Formula; Symmetry; Method; Volume [Å^3/atom]
Ir4Zn2GaAl; P4/mmm; DFT-PBEsol; 13.4
In3ClF2; P213; r²SCAN+rVV10; 23.1